InGaAl₄Sb₆ in No. 1, neutral Al-site vacancy (VAl) (site 4 of 4), 24-atom cell, from the pure elements; mBEEF (remark: doubtful: it includes the strain energy of another functional's geometry); defect formation energy: 3.04 eV
Fe₃CoNi₈ in No. 65, neutral Fe-on-Ni antisite defect (FeNi) (site 1 of 3), 24-atom cell, from the pure elements; PBEsol; defect formation energy: 0.24 eV